DFT results

With r²SCAN+rVV10, we obtain for the (110) surface of half-Heusler ZrNiGe in F-43m (6.2 Å film) a work function of 4.1 eV.
Calculations on the TaMo2CN2 (11-20) surface in P-6m2 (4.3 Å film) with HISS yield a theoretical band gap of 0.0 eV.
With HSEsol, we obtain for a (0001) film of LaBr3 (about 11 Å thick, with I for the outermost Br) an electron affinity of 2.9 eV.
Calculations on Se at the N position in Ti3InN in R-3m (1 in 7) with r²SCAN+rVV10 (remark: doubtful: the cells may be in different spin or electronic states, so their differences needn't come from the stated change) yield a substitution energy of 3.3 eV.
With BLYP, we obtain for Cu at the Pd position (8-fold site) in Ti3Pd4 in R-3 (1 in 16) (remark: doubtful: it includes the strain energy of another functional's geometry) a substitution energy of 0.8 eV.
Calculations on the Ga4NPAs2 (100) surface in I-42m (5.3 Å film) with AM05 (remark: doubtful: it includes the strain energy of another functional's geometry) yield a surface energy of 0.9 J/m².
With PBEsol, we obtain for Sr2MgSb2 in Cmc2_1 (remark: doubtful) a mean electronic relative permittivity of 10.23 and a long-wavelength refractive index (mean over directions) of 3.199.
Calculations on the KNO2 (001) surface in P2_1/c (6.7 Å film) with HSE06 yield a surface energy of 0.1 J/m².
Calculations on the (010) surface of InGa4AlSb6 in Cm (19.6 Å film) with r²SCAN+D4 yield a surface energy of 0.6 J/m².
With MACE-MPA-0+D3(BJ) (machine-learned potential), we obtain for cubic inverse perovskite Ca3SiO a shear modulus (Hill average) of 45.43 GPa, a Young's modulus (Hill average) of 110.8 GPa, an elastic constant C11 of 121.5 GPa, an elastic constant C12 of 38.22 GPa, an elastic constant C44 of 48.13 GPa and a Poisson's ratio (Hill average) of 0.220.
With vdW-DF, we obtain for La at the Ba position in Rb2BaO2 in C2/m (1 in 7) a theoretical widest gap near the Fermi level of 0.372 eV and a theoretical gap between filled and empty levels of 0.000 eV.
Calculations on Ti5Ga2N3 in R-3m with HSE06 yield a density of states within about 0.4 eV of the Fermi level of 0.360 states/eV per atom.
Calculations on Y2NbIr3 in P6_3/mmc with LDA yield a density of states within about 0.4 eV of the Fermi level of 0.684 states/eV per atom.
Calculations on I at the Te position in TiSTe in P2/m (1 in 8) with rVV10 yield a density of states within about 0.4 eV of the Fermi level of 0.506 states/eV per atom.
Calculations on a neutral Ag vacancy in Sc2MnAgC in P4/mmm (30-atom cell, from the pure elements) with PBEsol (remark: not the ground state; doubtful: the cells may be in different spin or electronic states, so their differences needn't come from the stated change) yield a formation energy of 1.4 eV.
With r²SCAN+rVV10, we obtain for Co at the B position in c-BN (1 in 27) a net spin moment of the cell of 2 μB and a largest spin moment on one atom of 1.483 μB.
Calculations on the MgYPd4Sn2 (10-10) surface in R-3m (5.3 Å film) with r²SCAN+SOC (remark: doubtful: it includes the strain energy of another functional's geometry) yield a surface energy of 1.1 J/m².
With r2SCAN, we obtain for a neutral Ag vacancy in AgVF6 in R-3 (32-atom cell) a net spin moment of the cell of 1 μB and a largest spin moment on one atom of 0.262 μB.
Calculations on a neutral Zr interstitial in Zr4CO in Pnc2 (24-atom cell) with optPBE-vdW yield a density of states within about 0.4 eV of the Fermi level of 0.649 states/eV per atom.
With rVV10, we obtain for a neutral Ga vacancy in WMn2Ga in Fm-3m (32-atom cell, from the pure elements) a formation energy of 3.0 eV.
Calculations on vanadium at the Cr position in MoSi2-type Cr2Al (1 in 18) with PBEsol yield a density of states within about 0.4 eV of the Fermi level of 0.779 states/eV per atom.
With PBEsol, we obtain for Bi at the Pb position (4-fold site) in BaPb2F5I in P4/nmm (1 in 8) a net spin moment of the cell of 0.926 μB and a largest spin moment on one atom of 0.162 μB.
Calculations on a (10-10) surface slab of VAl5 (about 13 Å thick ({11-20} on the underlying hexagonal axes)) with PBEsol yield a lattice constant a of 4.865 Å, a lattice constant b of 8.794 Å, a mean distance to the nearest neighbour of 2.689 Å and a height between the outermost atoms of 11.18 Å.
Calculations on the (010) surface of PbCd2ZnSe4 in Cm (10.6 Å film) with r2SCAN yield a theoretical band gap of 1.5 eV.
With PBEsol, we obtain for a neutral K vacancy (9-fold site) in K3Ag2F7 in Ccce (24-atom cell, from the pure elements) a formation energy of 4.4 eV.
Calculations on B at the N position (site 2 of 2) in Ti4AuN3 in P6_3/mmc (16.7% B) with AM05 yield a density of states within about 0.4 eV of the Fermi level of 0.530 states/eV per atom.
Calculations on Y2Cu3Al2 in C2/m with PET-MAD-S 1.6 (machine-learned potential) yield a formation energy of -0.4 eV per atom.
Calculations on the (010) surface of Ba2RuO2Se2 in C2/m (4.0 Å film) with r²SCAN+D3(BJ)-ATM yield a net magnetic moment of 0.3 μB per atom.
Calculations on neutral interstitial H in HfZn8 in I4/mmm (27-atom cell, Hf-rich) with SOGGA (remark: doubtful: it includes the strain energy of another functional's geometry) yield a formation energy of 0.1 eV.
Calculations on the YPdAs (100) surface in Pnma (3.5 Å film) with rev-vdW-DF2 yield a work function of 2.8 eV.
Calculations on the PoGa2Se4 (100) surface in I4/m (11.3 Å film) with OFR2 yield an ionization potential of 5.6 eV.
Calculations on Se at the As position (site 2 of 3) in In4Al3P4As3 in Cm (1 in 9) with HSE06 (remark: doubtful: it includes the strain energy of another functional's geometry) yield a substitution energy of 0.6 eV.